Simulation summary

We ran PBEsol ΔSCF on r2SCAN+rVV10 geometries on an N atom (bonded to N and C, and to Si of the surface) of intact adsorbed benzotriazole on dried amorphous SiO2, with strained, exposed Si and 1.4 free OH per nm² (coverage 0.69 per nm²) (remark: its lab check passed, but had no case like this; one small patch, and a learned potential made the glass; the surface is metastable, as it has a lower form) and found that its N 1s core-level binding energy (CLBE, from the surface's pre-adsorption vacuum level, aligned to one measured peak) is 407.59 eV.